{"compound": "zinc-blende gallium phosphide", "system": "Sn at the P position (Sn_P), charge -1", "method": "PBEsol (partly with r2SCAN force constants) + T-matrix", "remark": "not checked against measurements; the defect's scattering is probably a little low; a weak resonance can come from the cell's size", "phonon frequency at the scattering resonance [THz]": 1.9}
{"compound": "aqueous deprotonation step [Pt(OH)₅(H₂O)]⁻ → [Pt(OH)₆]²⁻ + H⁺", "method": "r2SCAN-D4/SMD//B3LYP-D4 with no outer waters and a literature proton hydration energy", "remark": "the same calculation in ωB97M-V/SMD missed its lab check; the method's mean absolute error on like measurements is 4.0 log units", "pK_a at 25 °C": 8.9}
{"compound": "Be + Pt system (two neutral atoms in free space)", "system": "lowest electronic state found, positive if the Pt end is positive", "method": "scalar-relativistic r2SCAN", "dipole moment at a separation of 1 Å [D]": -2.62, "dipole moment at a separation of 1.1 Å [D]": -1.36, "dipole moment at a separation of 1.2 Å [D]": -0.88, "dipole moment at a separation of 1.3 Å [D]": -0.73, "dipole moment at a separation of 1.4 Å [D]": -0.74, "dipole moment at a separation of 1.5 Å [D]": -0.84}
{"compound": "amorphous Al2O3 with 7.2 OH per nm²", "system": "reaction O-H* + SiMe2(C2H4CF3)(NMe2) → O-SiMe2(C2H4CF3)* + HNMe2 (SiMe2(C2H4CF3)(NMe2) = (dimethylamino)dimethyl(3,3,3-trifluoropropyl)silane), 1.11 nm² cell", "method": "HSE06-D3(BJ)//r2SCAN+rVV10", "remark": "not checked against measurements; one patch of a glass that a learned potential made; the gaseous product is hardly bound there; the slab has a lower form", "E(adsorbed products) − E(separated reactants) [eV]": -0.56}
{"compound": "asymmetric 48.2° grain boundary (5 -7 1)/(-1 -1 1) (Σ15) in fcc Rh", "method": "PBEsol", "remark": "not checked against measurements; a lower structure may exist", "GB energy [J m-2]": 1.59}
{"compound": "diamond-cubic Ge", "space_group": "Fd-3m", "system": "C on Ge's site next to interstitial F, at the measured lattice, charge -1, atom: F with 4 Ge at 2.11 to 2.58 Å and 1 C at 2.67 Å, part of the defect", "method": "r2SCAN ΔSCF", "remark": "such values missed their lab check, which had only other elements; one k-point can split like atoms by about 0.3 eV", "F 1s core-level shift with respect to the fluorine interstitial in the -1 charge state [eV]": 0.82, "initial-state contribution to the F 1s core-level shift relative to interstitial F in charge state -1 [eV]": 0.76, "final-state component of the F 1s CLS (vs. F_i with q = -1) [eV]": 0.06}
{"compound": "gas-phase silylation IrCp(CO)2 + SiH4 → Ir(SiH3)(CO)2 + CpH", "method": "PBE0-D3(BJ)//ωB97X-D3(BJ)", "remark": "not checked against measurements; a lower saddle may exist", "298 K enthalpy of the transition structure for elementary step 1 of 2 on the singlet PES relative to infinitely separated reactants [kJ mol⁻¹]": 107.4}
{"compound": "amorphous WO₃ with 4.1 × 10¹⁴ OH/cm² (model of W native oxide)", "system": "reaction O-H* + MoO2Cl2 → O-MoOCl2(OH)*, 1.46 nm² cell, gas at 10 Pa", "method": "transition-state theory on ωB97M-V//r2SCAN+rVV10", "remark": "r2SCAN+rVV10 missed its lab check on sticking probabilities; one patch of a glass that a learned potential made; the product can fall back, so it assumes a further step that takes 1 s; with estimated vibrations", "log10 of the net turnover frequency in s⁻¹ at 150 °C, neglecting competing reactions": -5.5, "log10 of the net turnover frequency in s⁻¹ at 250 °C, neglecting competing reactions": -7.1, "log10 of the net turnover frequency in s⁻¹ at 350 °C, neglecting competing reactions": -8.2, "log10 of the net turnover frequency in s⁻¹ at 450 °C, neglecting competing reactions": -9.0}
{"compound": "2H-molybdenum disulphide", "system": "complex formed by Cl at the S position and a H interstitial (Cl_S–Hᵢ), 2H polytype, at the measured lattice, charge 0, Cs symmetry, local vibrational mode: the 5th highest of 5, mostly of atoms other than the defect's H, in a phonon gap", "method": "r2SCAN", "kinetic energy distribution (KED) fraction for one chlorine atom 1.86 Å from the defect's hydrogen": 0.62, "kinetic energy distribution (KED) fraction for one molybdenum atom 1.62 Å from the defect's hydrogen": 0.07}
{"compound": "gaseous trimethylarsine (AsMe3)", "system": "As atom (bonded to 3 C), isolated molecule", "method": "PBEsol ΔSCF on r2SCAN+rVV10 geometries", "remark": "its lab check passed, but lacked some of these elements; its calibration, in a metal, may not carry over", "As 3d5/2 XPS binding energy on the vacuum scale with single-line experimental calibration [eV]": 47.73}
{"compound": "antiparallel bilayer of CdI2-type CaCl2 on InSe with its upper layer shifted 7/12 of the cell's long diagonal from AbbA AcB stacking", "system": "sites lettered from the bottom, anions in capitals, strained to a common lattice, AbbA BaC is at 1/3", "method": "r2SCAN+rVV10", "remark": "not checked against measurements", "stacking energy relative to AbbA BaC [meV per unit cell]": 14.81, "interlayer separation measured between the facing planes of atoms [Å]": 3.167, "electrostatic potential difference (vacuum above minus vacuum below) [mV]": 94.3}
{"compound": "peracetic acid oxidation of the Ge–Ge bond of the Ge model cluster GeH₂(OH)–GeH₃ in water", "system": "3 further explicit waters, etchant at 1 mol/L, multistep oxidation", "method": "ωB97M-V/C-PCM//B3LYP-D4", "remark": "this method missed its lab check; the change with temperature is unreliable; B3LYP-D4 and ωB97M-V disagree, so the saddle may be misplaced; probably too high, as this functional overestimates saddles with a long O-O bond; ωB97M-V's barriers for Ge and SiGe are far above those from measured etch rates", "log10 k (Eyring, per bond, k in s⁻¹, 80 °C, 1 M etchant)": -5.5}
{"compound": "the reaction SiBr3CH3* → SiBr3* + CH3* on Si-terminated NbSi2(10-12)", "method": "r2SCAN+rVV10//rev-vdW-DF2", "remark": "the same calculation in rev-vdW-DF2 missed its lab check; only an estimate, as no saddle converged; further bonds break past the saddle", "reaction barrier measured from the adsorbed reactant [eV]": 1.53, "transition-state level on the energy profile, with the gas-phase reactant as zero [eV]": 1.02}
{"compound": "OsAl", "space_group": "Pm-3m, No. 221", "system": "missing Al atom (V_Al)", "method": "r2SCAN + defect scattering theory", "remark": "not checked against measurements; spin-orbit coupling would change it", "specific residual resistivity (dilute limit) [μΩ cm per at.%]": 6.23}
{"compound": "the reaction AlH2(hfac)* → AlH2* + hfac* on Al-terminated θ-CuAl2(001)", "system": "hfac: hexafluoroacetylacetonate", "method": "harmonic transition-state theory on optB88-vdW//rev-vdW-DF2", "remark": "the same calculation in rev-vdW-DF2 missed its lab check on barriers; the surface itself rearranges; DFT didn't follow the whole path", "log10 of the reverse reaction rate per site in s⁻¹ at unit coverages and 300 °C": 3.8}
{"compound": "TaCl₄ adsorbed on the (110) facet of Al₃Ta with Al as the terminating layer", "method": "rev-vdW-DF2", "remark": "the program warned about an electronic state", "ΔZPE of adsorption [eV]": 0.02, "Bader charge on the adsorbate (net) [e]": -1.80, "Δφ on adsorption at 1.4 nm² per adsorbate [eV]": 0.31, "ω_max of the adsorbate (harmonic) [cm^-1]": 282}
{"compound": "MoNi₃", "space_group": "Pmmn, No. 59", "system": "(011) top surface, current along [100], single crystal with fully diffuse surfaces, with the a axis shorter than b", "method": "r2SCAN + a Boltzmann size-effect model", "remark": "not checked against measurements; its bulk resistivity comes from a calculation that missed its lab check", "resistivity at 295 K for a film thickness of 5 nm [μΩ·cm]": 72.6, "resistivity at 295 K for a film thickness of 10 nm [μΩ·cm]": 57.4, "resistivity at 295 K for a film thickness of 20 nm [μΩ·cm]": 50.2}
{"compound": "O adsorbed on clean Ru(10-10), coverage 8.7 nm⁻²", "system": "reaction O(g) → O(surface), 0.92 nm² cell", "method": "r2SCAN+rVV10", "remark": "this method missed its lab check; r2SCAN+rVV10's magnetism here may be an artefact", "average reaction energy from zero to this coverage [eV]": -5.64}
{"compound": "aqueous reaction of water with Si(NHSiH₃)₃-NH₂ (a model cluster for silicon nitride) that breaks the Si–N bond with the help of H₂PO₄⁻", "system": "3 further explicit waters, etchant at 1 mol/L, an alternative to the lowest path found, associative path", "method": "PBE0-D3(BJ)/SMD//B3LYP-D4", "remark": "this method missed its lab check; ωB97M-V's Si-N barriers are far below those from measured etch rates", "ΔG‡ at 25 °C (maximum rise in G from the reactants or any prior minimum) [kJ mol⁻¹]": 64.2}
{"compound": "wurtzite AlN with Mg on 16.7% of the cation sites and V on 8.33% of the cation sites", "system": "stress-free, one quasi-random Al36Mg8V4N48 cell, single domain", "method": "LDA", "remark": "not checked against measurements", "second-order elastic constant C11 [GPa]": 336, "second-order elastic constant C12 [GPa]": 138, "second-order elastic constant C13 [GPa]": 117, "second-order elastic constant C33 [GPa]": 284, "second-order elastic constant C44 [GPa]": 98}
{"compound": "titanium diboride", "space_group": "P6/mmm, No. 191", "system": "Ru at the B position (Ru_B), rich limits set by the pure elements or spontaneous vacancies, ignoring other compounds", "method": "RPBE on r2SCAN geometries", "remark": "not checked against measurements; may not be converged with the cell's size", "solution energy of Ru under Ti-rich conditions, relative to bulk Ru [eV]": 5.52, "solution energy of Ru under B-rich conditions, relative to bulk Ru [eV]": 7.07}
{"compound": "boron nitride", "space_group": "F-43m, No. 216", "system": "O at the N position (O_N), net spin 0 μB at charge +1 and 1 μB at charge 0", "method": "HISS", "remark": "one charge is never the lowest (negative U); such values missed their lab check", "reorganization energy in charge state +1, from the optimized geometry of charge state 0 [eV]": 1.18, "mean number of phonons emitted (Huang–Rhys factor) on relaxing in charge state +1 from the charge 0 geometry": 14, "effective phonon energy ħΩ in charge state +1, along the +1/0 configuration coordinate [meV]": 76, "effective phonon energy ħΩ in charge state 0, along the +1/0 configuration coordinate [meV]": 70, "FWHM at 0 K of the luminescence from hole capture by a centre of charge 0 [eV]": 0.62}
{"compound": "the gas-phase insertion IrCl(CO)3 + SiCl2 → Ir(SiCl3)(CO)3", "method": "CCSD(T)//ωB97X-D3(BJ)", "remark": "the same calculation in ωB97M-V missed its lab check on transition metals' reaction enthalpies", "ΔH_rxn at 298 K [kJ mol⁻¹]": -215.4}
{"compound": "amorphous In-Ga-Zn oxide (In:Ga:Zn = 1:3:6)", "system": "Ga atom (neighbours O at 1.82, 1.84 and 1.88 Å; nearest metal Ga at 2.72 Å; 2.82 Å from the defect) with the most spin in its sphere at an O vacancy holding one H (charge 0; as H on metal; the missing O was bonded to 1 Ga and 3 Zn; nearest metals Ga at 1.8 Å, Zn at 1.9 Å, Zn at 2.4 Å, Zn at 2.7 Å and Ga at 2.9 Å)", "method": "HSE06 on r2SCAN geometries", "remark": "a learned potential made the glass; it may ionize in a larger cell; this form is never the stable one in HSE06", "Ns↑ − Ns↓ in the atom's PAW sphere [electrons]": 0.071, "atomic p spin population (PAW sphere) [electrons]": 0.071, "d-orbital spin population in the atom's PAW sphere [electrons]": 0.018}